Task: estimate the PBE result for a neutral Li antisite on the Nb site in orthorhombic LiGeNbO₅ (Pnma, #62) (periodic cell with 32 atoms).
Answer: computed largest gap near EF 2.582 eV and computed gap between the highest occupied and lowest unoccupied levels 0.000 eV

Task: estimate the HSE06 result for O replacing N (site 2 of 8) in monoclinic Ge₂SiN₄ (Pm, #6) (12.5% O substitution).
Answer: computed largest gap near EF 2.078 eV, computed gap between the highest occupied and lowest unoccupied levels 0.692 eV, net magnetic moment of the simulation cell (spin only) 0.990 μB and largest atomic spin magnetic moment 0.347 μB

Q: What does PBEsol give for a (0001) slab of Cu (~8 Å thick)?
A: The E_vac − EF is 4.91 eV.

Task: estimate the PBE result for orthorhombic YSc₂N₃ (Immm, #71) (remark: doubtful: it includes the strain energy of another functional's geometry).
Answer: enthalpy of formation -1.86 eV atom⁻¹

Task: estimate the PET-OMat-S (machine-learned potential) result for monoclinic PtPdSi₂ (P2₁/m, #11).
Answer: volume per atom 15.2 A^3/atom

Task: estimate the LDA result for a (100) slab of RuNi (parent-cubic {111} orientation, thickness of about 8 Å, with replacement of the outermost nickel by cobalt).
Answer: density of electronic states g(E) within roughly 0.2 eV on either side of the Fermi level 1.484 states/eV per atom and spin polarisation near the Fermi level -17.20 %

Q: What does RPBE+D3 give for a 2D slab of As₂Te₃?
A: The EA is 3.58 eV.

Q: What does vdW-DF-cx give for a neutral Cu vacancy (site 1 of 6) in Cu6SeS5 (P3m1) (36-atom cell)?
A: The density of electronic states g(E) within roughly 0.4 eV on either side of the Fermi level is 0.391 states/eV per atom.

Task: estimate the PBE+D3(BJ) result for monoclinic Mo₂SeS₃ (Cm, #8).
Answer: lattice constant a 25.14 Å, b 3.180 Å, lattice constant c 5.503 Å, mass per unit volume 5.679 g/cm^3, average distance from each atom to its closest neighbor 2.419 Å and β (conventional cell) 102.5 deg

Q: What does rev-vdW-DF2 give for Fe replacing Nb in trigonal NbSnS₄ (P3m1, #156) (1 of 4 replaced) (remark: doubtful)?
A: The lattice constant a is 3.528 Å, the lattice constant c is 11.72 Å, the avg. dopant–NN distance (6 neighbors) is 2.373 Å and the lattice volume change on a per-atom basis is -0.916 %.

Task: estimate the PBE+rVV10L result for a 2D slab of TaNbS₂Te₂ (remark: doubtful).
Answer: E_vac − EF 5.11 eV

Task: estimate the r2SCAN result for a neutral Cl monovacancy in hexagonal perovskite RbNiCl₃ (periodic cell with 30 atoms).
Answer: net magnetic moment of the simulation cell (spin only) 11 μB and largest atomic spin magnetic moment 1.576 μB